Calculated properties

| compound | case | method | remark | result |
|---|---|---|---|---|
| gas-phase dissociative electron attachment e⁻ + Htfac → CF3C(OH)CHCO + CH3⁻ | parent molecule: trifluoroacetylacetone (enol) | r2SCAN-D4//ωB97X-D3(BJ) | not checked against measurements | thermochemical threshold at 0 K 3.74 eV |
| barium-doped HfO<sub>2</sub> in the polar Pca2_1 phase, Ba on 3.12% of cation sites with compensating V_O on 1.56% of O sites | (001) layer under equibiaxial strain of -2%, one Hf<sub>31</sub>BaO<sub>63</sub> special quasi-random cell, domain-wall-free polarization reversal through the tetragonal phase | r2SCAN | not checked against measurements; the tetragonal structure is distorted | polarisation switching barrier 98.2 meV per formula unit; energy of the switched state referenced to the as-built state, dopants staying on the same sites 59.8 meV per formula unit; P<sub>s</sub> along c (ΔP/2) 52.3 μC cm⁻² |
| *CH<sub>3</sub>CH(CH<sub>2</sub>)NC(CH<sub>3</sub>)O → *CH<sub>3</sub>CH(CH)NC(CH<sub>3</sub>)O + *H over Co(0001) | - | rev-vdW-DF2 | this method missed its lab check | transition-state energy relative to the adsorbed reactant 0.47 eV |
| NH2 on S's site in free-standing monolayer 2H-WS2 | - | HSE06 | such values missed their lab check | transition level ε(+/0) measured from the VBM 1.09 eV; transition level ε(+/0) measured down from the CBM 1.27 eV; position of the +1/0 defect transition level relative to E<sub>vac</sub> -5.02 eV; transition level ε(0/-) measured from the VBM 2.21 eV; transition level ε(0/-) measured down from the CBM 0.15 eV; position of the 0/-1 defect transition level relative to E<sub>vac</sub> -3.90 eV |
| monoclinic Ga<sub>2</sub>O<sub>3</sub> | Ge<sub>Ga</sub>–Va<sub>Ga</sub>, -1 charge state, S = 1/2, on a 4-fold coordinated Ga site (mean Ga–O distance 1.84 Å) and a 4-fold one (mean Ga–O distance 1.84 Å), near-Cs symmetry | r2SCAN on HSE06 geometries | this charge is never the stable one | total spin population on the Ga atoms -0.02 electrons; total spin population on the Ge atoms 0.00 electrons; total spin population on the O atoms 1.02 electrons |
| P21/c HfO<sub>2</sub> with 18.8% of the cations replaced by Sc, charge-balanced by O vacancies at 4.69% site concentration | no applied stress, one SQS realization with cell contents Hf<sub>26</sub>Sc<sub>6</sub>O<sub>61</sub> | PBEsol | not checked against measurements | ε<sub>∞</sub> (mean) 4.82 |
| free pair of neutral neon and iron atoms | lowest-energy state found, with respect to the isolated atoms | scalar-relativistic PBE0 | not checked against measurements | pair potential V(r) at r = 0.15 Å 9012.9 eV; pair potential V(r) at r = 0.2 Å 5119.4 eV; pair potential V(r) at r = 0.25 Å 3196.7 eV; pair potential V(r) at r = 0.3 Å 2151.3 eV; pair potential V(r) at r = 0.35 Å 1498.4 eV; pair potential V(r) at r = 0.4 Å 1029.1 eV |
| CH<sub>3</sub>C(CH<sub>2</sub>)NH* → CH<sub>3</sub>C(CH<sub>2</sub>)N* + H* on the Si-terminated NiSi<sub>2</sub>(111) surface | - | optB88-vdW//rev-vdW-DF2 | not checked against measurements | energy change of the surface reaction, each species adsorbed on its own 0.14 eV |
| pristine (-111) facet of m-HfO<sub>2</sub> | O atom (in OH; bonded to H, and to Hf of the surface; accepting an H bond from O) of reacted H2O (split into OH (on Hf) and H (on O)), surface coverage 0.76 nm⁻² | HSE06 ΔSCF on r2SCAN+rVV10 geometries | its lab check passed, but had no case like this; other products may be lower | O 1s BE (vs. E<sub>vac</sub> of the adsorbate-free surface, one-point calibration to experiment) 536.07 eV; XPS chemical shift of O 1s from the substrate component 0.58 eV |
| clean amorphous InGaZnO<sub>4</sub> | C atom (bonded to 2 C and 2 Co) of intact adsorbed dicobalt hexacarbonyl tert-butylacetylene, surface coverage 0.86 nm⁻² | r2SCAN+rVV10 | one small patch, and a learned potential made the glass | shortest C-C bond distance 1.34 Å; longest C-C bond distance 1.50 Å; min. C-Co bond distance 1.97 Å; maximum C–Co bond length 1.99 Å; height h above the top non-H atom of the adsorbate-free slab 2.0 Å |
| a 5-atom Ta cluster on hydroxylated α-Al2O3(0001), with 15.3 bridging OH per nm² | unreacted with the surface | PBEsol | the same calculation in r2SCAN+rVV10 missed its lab check; rests on an intact structure that is metastable against reacting with the surface; the flat form isn't level | energy of the heaped or upright form less the flat-lying form -2.92 eV |
| neutral aqueous hydrolysis of GeH(OH)<sub>2</sub>–SiH<sub>3</sub> (a cluster mimicking SiGe) at the Ge–Si bond | in neat water with 3 additional explicit waters, direct route without adduct formation | ωB97M-V/SMD//B3LYP-D4 | this method missed its lab check; in ωB97M-V/SMD it lies below a neighboring minimum, so is no barrier from that side | G<sub>rel</sub> of the 2nd TS (2 H transfers, T = 25 °C, zero at isolated reactants) 156.0 kJ mol⁻¹ |
| amorphous Si3N4 with 4.3 NH2 and 4.3 NH per nm² | reaction tBuCOOH → O2CtBu* + H* (by O-H scission, opening one of the surface's Si-N bonds; tBuCOOH = pivalic acid), 1.16 nm² cell, gas at 10 Pa | transition-state theory on r2SCAN+rVV10 | this method missed its lab check on sticking probabilities; its edge-sharing tetrahedra may be unusually reactive; one patch of a glass that a learned potential made; the product can fall back, so it assumes a further step that takes 1 s; the slab has a lower form | log10(net TOF / s⁻¹) at 150 °C, without competing reactions 2.4; log10(net TOF / s⁻¹) at 250 °C, without competing reactions -0.7; log10(net TOF / s⁻¹) at 350 °C, without competing reactions -2.7; log10(net TOF / s⁻¹) at 450 °C, without competing reactions -4.2 |
| (2×1) Si(001) with H termination everywhere else | band of the Si-Si stretch of SiH2 bonded to Cl and Si (mixed with the motion of the slab's own bonds; one mode per cell) at the reacting site after the step SiH2Cl2(g) → SiH2Cl* + Cl* (at the two atoms of one dimer (bare Si and bare Si)), cell area 2.4 nm² | r2SCAN+rVV10 | not checked against measurements; this method's intensities are noisy on Si and Ge, and weak ones by twofold or more; the product may have lower forms | per-cell infrared absorption intensity for light polarized normal to the surface 1.0 km/mol |
| gas-phase dissociation SbCl2(SMe)⁻ → SbCl(SMe)⁻ + Cl | - | ωB97M-V//ωB97X-D3(BJ) | not checked against measurements | D(0 K) 3.21 eV |
| a shorted capacitor of tetragonal (P4mm) BaTiO3 (001) between Ru-ended RuAl(001) electrodes | 17 cation planes thick, ending in BaO, CsCl-type RuAl strained to fit the film, abrupt single-domain model | RPBE on r2SCAN+rVV10 geometries | the same calculation in r2SCAN+rVV10 missed its lab check; the electrode is strained by up to 5.9%; carriers spilled into the film in r2SCAN+rVV10, so barriers and fields reflect a pinned band edge, not the interface; includes any change in the interface's bonding | n-type Schottky barrier for P away from the electrode relative to P toward it 0.19 eV |
| PF2O adsorbed on Ru(0001) | - | rev-vdW-DF2 | this method missed its lab check | E<sub>form</sub> using H<sub>2</sub>O, PH<sub>3</sub>, HF and H<sub>2</sub> gases as references -3.19 eV |
| aqueous cleavage of the Si-O bond of Si(OH)3-OH by HO2⁻ (keeping its O-O bond) | microsolvated by 3 extra waters, 1 mol/L etchant, associative route | LC-ωPBE-D3(BJ)/SMD//B3LYP-D4 | this method missed its lab check; the change with temperature is unreliable | log10(k<sub>Eyring</sub>/s⁻¹) per bond at 80 °C with 1 mol/L etchant 3.6 |
| fully passivated Ge(100)-2×1 with one OH on each dimer atom along one side of the row and one H on each along the other | band of the bend of OH bonded to Ge (2 modes per cell) at the reacting site before the step O-H* + Hf(NMe2)4 → O-Hf(NMe2)3* + HNMe2, cell area 1.3 nm² | r2SCAN+rVV10 | - | lowest harmonic frequency in the band 936 cm⁻¹; harmonic vibrational frequency of the band's highest mode 955 cm⁻¹ |
| single Ni adatom on a free-standing pristine 1T-HfSe<sub>2</sub> monolayer | - | RPBE on r2SCAN+rVV10 geometries | the same calculation in r2SCAN+rVV10 missed its lab check | E<sub>ads</sub> at the most favorable site, referenced to the isolated atom, positive for binding 3.49 eV |
| atomic N on Mo(110) | - | optB88-vdW//rev-vdW-DF2 | the same calculation in rev-vdW-DF2 missed its lab check | formation energy (reference species: NH<sub>3</sub>(g), H<sub>2</sub>(g)) -1.01 eV |
| 12.5 cat.% Al-doped HfO<sub>2</sub> in the m-phase (P21/c) with 3.12% of its O sites vacant for charge balance and the dopants progressively filling adjoining cation layers perpendicular to the b direction of the ferroelectric cell | variable-cell relaxation to zero stress, Hf<sub>28</sub>Al<sub>4</sub>O<sub>62</sub> supercell | r2SCAN | not checked against measurements | min(a<sub>pc</sub>, b<sub>pc</sub>, c<sub>pc</sub>) 5.096 Å; intermediate-length cell edge in the pseudocubic setting 5.123 Å; maximum pseudocubic lattice parameter 5.299 Å |
| amorphous In-Ga-Zn oxide (In:Ga:Zn = 3:1:2) | O atom (bonded to 2 In and 1 Zn; to 3 In and 1 Zn without the defect; 2.90 Å from the defect) at interstitial H (charge +1; as a hydroxyl; nearest metals In at 2.6 Å, In at 2.7 Å, In at 2.7 Å, Zn at 2.9 Å and Ga at 3.0 Å) | r2SCAN | not checked against measurements; a learned potential made the glass; the structure isn't a minimum in HSE06; without the cell's charged background, about 0.2 eV higher per unit of positive charge; with the core hole its sign may differ | initial-state O 1s core-level binding energy shift relative to the O average in the defect-free film -0.08 eV; initial-state oxygen 1s core-electron binding energy minus that of the same atom without the defect -0.13 eV |
| gas-phase dissociation Si(tBu)Cl3⁻ → Si(tBu)Cl2 + Cl⁻ | - | ωB97M-V//ωB97X-D3(BJ) | not checked against measurements | D(0 K) 1.48 eV |